Calculated properties

PET-MAD-S 1.6 (machine-learned potential) gives ZrScPd16 [C2/m] a vt (polycrystal) of 2.175 km/s and a θD from elastic constants of 292.4 K. DFT (r2SCAN) predicts that Gd2Pd6In [P-3m1] has a vt (polycrystal) of 1.518 km/s and a θD from elastic constants of 191.9 K. DFT-PBEsol gives Rh5NiAl4 [P4/mmm] a vt (polycrystal) of 3.446 km/s and a θD from elastic constants of 487.5 K. PET-OMat-S (machine-learned potential) predicts that Fe2Co5Ni4Pd [C2/m] has a vt (polycrystal) of 3.007 km/s and a θD from elastic constants of 444.1 K.